formula	symmetry	case	method	remark	result
wurtzite-type AlN with lutetium substituted on 33.3% of the cation sites	-	(0001) film at +2% biaxial strain, one quasi-random Al32Lu16N48 cell, single domain	r2SCAN	not checked against measurements	piezoelectric constant e33 2.61 C/m²; piezoelectric constant e31 -0.67 C/m²; piezoelectric constant e15 -0.16 C/m²; piezoelectric constant e31,f of a clamped film -2.25 C/m²
hydroxylated monoclinic HfO2(-111), with 2.3 terminal OH and 2.3 bridging OH per nm²	-	surface O atom (bonded to Hf, and to Si of the adsorbate; accepting an H bond from O; level with the adsorbate-free surface's top heavy atom) beside the adsorbed product of the step O-H* + SiCl4 → O-SiCl3* + HCl, coverage 0.76 per nm²	HSE06 ΔSCF on r2SCAN+rVV10 geometries	its lab check passed, but had no case like this; the product may have lower forms	core-level O 1s binding energy (from the vacuum level of the adsorbate-free surface, calibrated to one measured line) 535.33 eV; core-level O 1s binding-energy shift (relative to the substrate's own line) 0.14 eV
C at the coincidence interface of Rh(111) with Ta-terminated WC-type TaN(0001)	-	most stable site, one solute atom per 1.00 nm², matched at 16:13 surface cells, rotated by 13.9°, TaN strained by 1.5% and 1.5%	r2SCAN	an idealized interface, with no sites tried inside the TaN	shortest C-Rh distance from the solute 2.01 Å; shortest C-Ta distance from the solute 2.20 Å; Bader charge of the C solute -1.23 e; Voronoi volume of the C solute 10.0 Å³
ZrO2 (zirconium(IV) oxide)	P42/nmc, no. 137	chlorine at the oxygen position (Cl_O)	HSE06	the host's gap may be too narrow; this method missed its lab check	transition level above valence band (+1/-1) 5.19 eV; transition level below conduction band (+1/-1) 0.55 eV
MnP-type NiSi	Pnma	Ge migration by the vacancy mechanism, path: the lowest for long-range travel along one line, on Ni's site, paired with a vacancy of Ni	r2SCAN	a rival form or path lies close; not checked against measurements	migration volume (positive if pressure raises the barrier) 7.4 Å³; slope of the migration barrier with tensile biaxial strain in the (001) plane -71 meV/%; slope of the migration barrier with tensile strain under uniaxial stress along [100] -31 meV/%
α-cristobalite SiO2(101) with 4.9 Q³ silanols/nm²	-	surface O atom (bonded to H and Si, and to Hf of the adsorbate; donating an H bond to O; level with the adsorbate-free surface's top heavy atom) beside the adsorbed product of the step O-Hf(NEtMe)3* + N2H4 → O-Hf(NEtMe)2(NHNH2)* + HNEtMe (earlier: Hf(NEtMe)4 binds at O-H and loses NEtMe as HNEtMe), coverage 0.61 per nm²	HSE06 ΔSCF on r2SCAN+rVV10 geometries	its lab check passed, but had no case like this; the product may have lower forms	core-level O 1s binding energy (from the vacuum level of the adsorbate-free surface, calibrated to one measured line) 538.52 eV; core-level O 1s binding-energy shift (relative to the substrate's own line) 0.57 eV
gaseous n-C6H14	-	name: hexane	binary-encounter-Bethe (BEB) theory on Hartree-Fock orbitals with an ωB97M-V threshold	not checked against measurements	electron-impact ionization rate coefficient (Maxwellian electrons, kT = 2 eV) 1.9e-16 m³/s; electron-impact ionization rate coefficient (Maxwellian electrons, kT = 3 eV) 2.1e-15 m³/s; electron-impact ionization rate coefficient (Maxwellian electrons, kT = 5 eV) 1.7e-14 m³/s; electron-impact ionization rate coefficient (Maxwellian electrons, kT = 10 eV) 1e-13 m³/s
the gas-phase dissociative ionization e⁻ + GaH → Ga + H⁺ + 2 e⁻	-	-	B2GP-PLYP-D3(BJ)//ωB97X-D3(BJ)	not checked against measurements	thermochemical threshold energy at 0 K 16.29 eV
Ag (metallic silver)	Fm-3m, no. 225	Ru_Ag at the (111) intrinsic stacking fault	r2SCAN	not checked against measurements	segregation energy (on the site nearest the fault plane, negative if bound) 0.111 eV; segregation energy (on the lowest site near the fault, negative if bound) 0.001 eV
dissociative ionization channel e⁻ + SnH2(C2H4)(g) → SnH2⁺(g, loosely bound fragments) + C2H4(g) + 2 e⁻	-	-	ωB97M-V//ωB97X-D3(BJ)	not checked against measurements	thermochemical threshold energy at 0 K 8.23 eV
Si(100)-(2×1) surface with every surface dimer terminated by one F per atom	-	etch step (*Ge)SiF3 → *GeF + SiF2(g) (SiF2 leaving; once the site has reacted with 2 F2; Ge in place of two of the site's Si neighbours), 1.18 nm² cell	HSE06-D3(BJ)//r2SCAN+rVV10 with a ωB97M-V cluster correction	r2SCAN+rVV10 missed its lab check on desorption; other bonds change too	reaction energy (to the separated products) 3.18 eV
InGaZnO4 in the amorphous phase	-	H atom (neighbours Ga at 1.54 Å (which has 3 O); nearest O at 2.60 and 2.72 Å; H at 2.24 Å) at an O vacancy holding two H (charge 0; as two H on metals; the missing O was bonded to 2 In and 1 Ga; nearest metals In at 2.0 Å, Ga at 2.0 Å, In at 2.9 Å, Ga at 3.6 Å and Ga at 3.9 Å)	r2SCAN	such values missed their lab check, which had only other elements; a learned potential made the glass; includes a lasting rearrangement of the glass	quadrupole coupling C_Q of ²H 0.081 MHz; field-gradient asymmetry η 0.11
gas-phase reaction SnMe3(hmds) → SnMe3 + hmds	-	hmds: bis(trimethylsilyl)amido	a collision-limit estimate on CCSD(T)//PBE0-D3(BJ)	not checked against measurements	log10 of an upper bound on the high-pressure rate constant in s⁻¹ (200 °C) -18.5; log10 of an upper bound on the high-pressure rate constant in s⁻¹ (300 °C) -11.7; log10 of an upper bound on the high-pressure rate constant in s⁻¹ (400 °C) -6.9
Br atom transfer from adsorbed SiH2Br2 to the Si-terminated Mo3Si(110) surface, leaving SiH2Br*	-	-	r2SCAN+rVV10//rev-vdW-DF2	not checked against measurements	reaction energy (each species adsorbed separately) 0.01 eV
clean Cu(111)	-	reaction [I]* + Ru(EtCp)2 → EtCp* + [I]Ru(EtCp) (Ru(EtCp)2 = bis(ethylcyclopentadienyl)ruthenium) at a full inhibitor layer of iodoethane (bound by EtI → C2H5* + I*; 2.7 per nm²), less one molecule per cell,, 1.48 nm² cell	rev-vdW-DF2//r2SCAN+rVV10	not checked against measurements; an unconfirmed saddle	transition-state energy (relative to the separated reactants) 1.22 eV; activation barrier (from the adsorbed state) 2.15 eV
CH3O-covered Si-terminated CoSi2(111)	-	1.12 nm² cell	rev-vdW-DF2	lies above a mixture of thinner and denser layers in rev-vdW-DF2	work function (3.6 per nm²) 4.26 eV; mean Bader charge per adsorbate (3.6 per nm²) -0.79 e; work function (5.4 per nm²) 4.00 eV; mean Bader charge per adsorbate (5.4 per nm²) -0.79 e
reaction GeH(GeH3)(OH)-GeH3 + OH⁻ (Ge-Ge cleavage, aqueous, Ge cluster model)	-	3 further explicit waters, etchant at 1 mol/L, associative path	ωB97M-V/SMD//B3LYP-D4	this method missed its lab check	electronic energy of the reactant complex relative to the separated reactants -50.3 kJ/mol; electronic energy of the first transition state relative to the separated reactants (Ge-O forms and H transfer) -19.3 kJ/mol; electronic energy of the first intermediate relative to the separated reactants (adduct) -36.2 kJ/mol; electronic energy of the second transition state relative to the separated reactants (Ge-Ge breaks) -1.5 kJ/mol; electronic energy of the second intermediate relative to the separated reactants (with the bond broken and a new group on the center) -19.0 kJ/mol; electronic energy of the third transition state relative to the separated reactants (H transfer) 29.2 kJ/mol
gaseous Mg(thd)2	-	name: bis(2,2,6,6-tetramethyl-3,5-heptanedionato)magnesium	binary-encounter-Bethe (BEB) theory on Hartree-Fock orbitals with an ωB97M-V threshold	not checked against measurements	total electron-impact ionization cross section at 70 eV 59.1 Å²; total electron-impact ionization cross section at 100 eV 58.4 Å²; total electron-impact ionization cross section at 200 eV 47.2 Å²; total electron-impact ionization cross section at 500 eV 28.0 Å²; total electron-impact ionization cross section at 1000 eV 17.1 Å²
N on O's site in amorphous In-Zn oxide (In:Zn = 2:1)	-	at an O site originally bonded to In at 2.05 Å, In at 2.11 Å, In at 2.13 Å	HISS	a learned potential made the glass; not checked against measurements, and a related check on crystals missed; one site in one model	reaction energy of filling the O vacancy (negative if favourable) (from ½N2, charge 0 when empty and -1 when filled, Fermi level at the conduction band minimum) 0.25 eV; reaction energy of filling the O vacancy (negative if favourable) (from ½N2, charge +2 when empty and -1 when filled, Fermi level at the conduction band minimum) 0.25 eV
theta-tantalum(III) nitride	-	sulfur at the nitrogen position (S_N)	PBEsol	a doubtful electronic state; not checked against measurements	change in formation energy at a hydrostatic volume change of -1.5% 294 meV; change in formation energy at a hydrostatic volume change of +1.5% -286 meV; change in formation energy at -2% biaxial strain in the (001) plane 613 meV; change in formation energy at +2% biaxial strain in the (001) plane -602 meV; change in formation energy at -1% strain under uniaxial stress along [100] 110 meV; change in formation energy at +1% strain under uniaxial stress along [100] -103 meV
Ir (iridium)	Fm-3m, no. 225	step running along the [011] direction on the (100) facet, unreconstructed, one layer high	LDA on rescaled PBEsol geometries	the same calculation in r2SCAN+rVV10 missed its lab check; not converged with the slab's thickness or the k-mesh	step formation energy per length (extrapolated to an isolated step from terraces 4.1 to 14.9 Å wide) 78.3 meV/Å
RuAl (ruthenium monoaluminide)	Pm-3m, no. 221	iridium at the aluminum position (Ir_Al)	RPBE	not checked against measurements; it's magnetic in only some functionals	formation energy relative to that of Ir's most stable site (extreme Ru-rich limit, where a native defect costs no energy) 0.81 eV; formation energy relative to that of Ir's most stable site (extreme Al-rich limit, where a native defect costs no energy) 2.89 eV; formation energy relative to that of Ir's most stable site (chemical potentials midway between their two extremes) 1.85 eV
V_O with 2 added F near the m-HfO2(001)/a-SiO2 interface	-	0.2 Å into the monoclinic HfO2 from interface 1	HISS	one site in one model; the defect moves or rebonds away from this site; includes a wider rearrangement of the stack; not checked against measurements	passivation reaction energy (negative if exothermic) exchanging atoms with F2 molecules (Fermi level at mid-gap of monoclinic HfO2) -6.13 eV; passivation reaction energy (negative if exothermic) from 2 HF, releasing H2 (Fermi level at mid-gap of monoclinic HfO2) -0.05 eV
zinc-blende ZnSe	-	arsenic at the selenium position (As_Se)	HSE06	not checked against measurements	zero phonon line (electron capture at charge 0) 1.82 eV; relaxation energy (electron capture at charge 0) 0.38 eV; mean phonon energy (electron capture at charge 0) 25 meV; lower bound on the Huang Rhys factor (electron capture at charge 0) 15.3; classical barrier to nonradiative capture (electron capture at charge 0) 1.36 eV; emission peak if radiative (electron capture at charge 0) 1.44 eV